1. substrate-free Hf0.5Zr0.5O2 film 5 cation layers thick, cut parallel to the (101) plane of the tetragonal P42/nmc crystal, indexed on a 3.6 × 3.6 × 5.2 Å cell, Hf and Zr in alternate planes, with 1 × (3 O replaced by 2 N) on each face per 45 Å² cell: r²SCAN+rVV10 (remark: not checked against measurements; it may have no barrier to the lower form; only metastable) relative energy (vs. this slab's lowest-energy structure found) 22 meV per cation